Computed values

| Compound | Symmetry | System | Method | Remark | Result |
|---|---|---|---|---|---|
| HfGaAl2 | I4/mmm, no. 139 | Zn(Al), 1 of 18 replaced | GGA-PBEsol | - | substitution energy 0.52 eV |
| SrMnZrN3 | - | thin (110)-oriented layer, ~9 Å thick, indexed on the ordered crystal's axes, outermost Sr replaced by Ca | GGA-PBEsol | - | total magnetic moment per atom 0.17 Bohr magnetons per atom |
| Na2AgAuPb2Se4 | P-1 | - | WC | doubtful: it includes the strain energy of another functional's geometry | E_form -0.50 eV atom⁻¹ |
| InAl8 | I4/mmm, no. 139 | - | HSE06 hybrid DFT | - | calculated bandgap 0.00 eV |
| SnB2TiO6 | R-3, no. 148 | Bi(Ti), 1 of 4 replaced | HSE06 hybrid DFT | - | total spin magnetic moment of the cell 1 μ_B; max. atomic spin moment m_s 0.216 μ_B |
| SrCa8Pd6 | R-3, no. 148 | Sr(i)[0], 30-atom host supercell | GGA-PBEsol | - | near-Fermi-level density of states (DOS, window half-width ≈ 0.4 eV) 0.448 states/eV per atom |
| MgSbSe2I(100) surface | C2/m, no. 12 | slab thickness = 13.2 Å | DFT-LDA | - | calculated smallest direct gap 0.912 eV |
| Nb2FeGa3(10-10) surface | P6_3/mmc, no. 194 | slab thickness = 8.7 Å | SOGGA | - | near-Fermi-level density of states (DOS, window half-width ≈ 0.2 eV) 0.686 states/eV per atom |
| GeSi6C | Pmm2 | neutral Si vacancy (site 4 of 6), 32-atom cell, from the pure elements | GGA-PBEsol | - | E_form 2.16 eV |
| SrIrBN | P4/nmm | P substituting for N, 1 in 8 | HSE06 hybrid DFT | - | substitution energy 1.56 eV |
| Mg5Zn3O8 | P2/m | Ag substituting for Mg (site 3 of 3), 1 in 10 | HSE06 hybrid DFT | doubtful | calculated largest eigenvalue gap in the neighborhood of the Fermi level 1.503 eV |
| Zr3NO | R-3, no. 148 | v(N)[0], 30-atom supercell, referenced to the pure elements | HSE06 hybrid DFT | doubtful: it includes the strain energy of another functional's geometry | E_form 3.43 eV |
| Ge2SnF8 | C2/m | sheet, 3 layers | r2SCAN+rVV10 | - | energy of cleavage 0.25 J/m² |
| ditungsten trinitride | - | C(N) (3-fold site) in a sheet, 1 of 21 replaced | HISS | - | near-Fermi-level density of states (DOS, window half-width ≈ 0.4 eV) 0.249 states/eV per atom |
| Mg3Y3IrCuZn | P3, no. 143 | - | BEEF-vdW | - | near-Fermi-level density of states (DOS, window half-width ≈ 0.4 eV) 0.786 states/eV per atom |
| Pt3GeBi5 | P31m, no. 157 | - | HSE12 | - | calculated bandgap 0.00 eV |